InRbTe$_2$ (space group I-4m2, tetragonal) / r2SCAN+rVV10 / net spin moment 0.00 Bohr magnetons per atom
BaBr$_2$MoO$_3$ (space group Cm, monoclinic) / r2SCAN+rVV10 / net spin moment 0.00 Bohr magnetons per atom
H$_3$MnRb (space group R-3m, rhombohedral) / r2SCAN+rVV10 / net spin moment 0.00 Bohr magnetons per atom
Ti2VMo (space group F-43m) / PBE / net spin moment 0.00 Bohr magnetons per atom
Ge$_3$OsTh (space group I4mm, tetragonal) / r2SCAN / net spin moment 0.00 Bohr magnetons per atom
Cs3OCl (space group I4/mcm) / PBEsol / net spin moment 0.00 Bohr magnetons per atom
ZrNi4P2 (space group P42/mnm) / PBE / net spin moment 0.00 Bohr magnetons per atom
Al$_2$Co$_3$Si (space group P-3m1, trigonal) / PBE / net spin moment 0.22 Bohr magnetons per atom
CuNb$_3$S$_6$ (space group P6$_3$22, hexagonal) / r2SCAN+rVV10 / net spin moment 0.00 Bohr magnetons per atom
antiperovskite Fe$_3$NPd / PBE / net spin moment 1.65 Bohr magnetons per atom
FeO$_6$Sr$_2$Tc (space group I4/m, tetragonal) / r2SCAN+U / net spin moment 0.30 Bohr magnetons per atom
WFeSn (space group F-43m) / r2SCAN+rVV10 / net spin moment 0.00 Bohr magnetons per atom
KAg(CN)2 (space group R-3) / r2SCAN / net spin moment 0.00 Bohr magnetons per atom
Ac$_2$PbSb$_4$ (space group P-4m2, tetragonal) / r2SCAN+rVV10 / net spin moment 0.00 Bohr magnetons per atom
RbSe$_6$U$_2$ (space group Immm, orthorhombic) / r2SCAN / net spin moment 0.46 Bohr magnetons per atom
AgFeO2 (space group I-4m2) / r2SCAN+U / net spin moment 0.00 Bohr magnetons per atom